Computed values

According to mBEEF, a ScZnIn2(001) slab (No. 63) (9.9 Å thin film) has a density of states within about 0.2 eV of the Fermi level of 0.697 states/eV per atom.
According to HSE06+D3(BJ), Sn7ZnO8 (Amm2) has a theoretical widest gap near the Fermi level of 1.204 eV and a theoretical gap between filled and empty levels of 1.204 eV.
At the r2SCAN meta-GGA level, a Rb2PdP2(100) slab (No. 63) (13.0 Å thin film) shows a mean distance to the nearest neighbour of 2.692 Å, a distance between the film's outermost nuclei of 11.49 Å and a shortest distance between two atoms of 2.174 Å.
At the DFT (PBEsol) level, Ti2ZnAl2Ga (No. 10) shows a volume of 15.2 Å³/atom.
At the r2SCAN meta-GGA level, a (110)-oriented film of Rh5CoAl4 (around 8 angstroms thick, outermost aluminum swapped out for gallium) shows a work function of 4.77 eV.
According to r2SCAN+D3(BJ), a two-dimensional crystal of InGa5TeSe5 (No. 8) (1 layer thick) (remark: doubtful) has an electron affinity of 3.71 eV.
According to HSE06 hybrid DFT, Sn substituting for Ge in wurtzite-stannite Cu2ZnGeS4 (Pmn21) (1 in 4) has a theoretical widest gap near the Fermi level of 1.664 eV and a theoretical gap between filled and empty levels of 1.664 eV. Experiment gives undoped Cu2ZnGeS4 (orthorhombic, Pmn21) a band gap of 2.2 eV.
According to OFR2, MgLaAgIn (F-43m) has a density of states within about 0.2 eV of the Fermi level of 0.441 states/eV per atom and a mean Fermi velocity of 6.260 10⁵ m/s.
At the r2SCAN+SOC level, a Nb4VIr5(101) slab (No. 123) (11.2 Å thin film) shows a density of states within about 0.2 eV of the Fermi level of 0.787 states/eV per atom.
At the DFT (PBEsol) level, a (001)-oriented film of RhPt2Bi4 (thickness: approx. 12 Å, indexing: ordered cell) shows a lattice constant a of 4.157 Å, a lattice constant b of 13.15 Å, a mean distance to the nearest neighbour of 2.693 Å and a height between the outermost atoms of 11.23 Å.
According to DFT (PBEsol), a V_Y^× center (6-fold site) in Y3Zr2N4 (No. 164) (relative to the pure elements, supercell of 36 atoms) has a defect formation energy of 4.77 eV.
According to HSE06 hybrid DFT, a D019 WIr3(10-11) slab (6.4 Å thin film) has a theoretical band gap of 0.00 eV.